Computed values

C2N2Se2 in P2_12_12_1, orthorhombic by rev-vdW-DF2 -> computed smallest direct gap 2.249 eV